{"formula": "S3SeV2", "case": "2D form, using the Sn2S3Se cell parameters", "xc": "DFT-LDA", "net magnetic moment μ [Bohr magnetons per atom]": 0.3}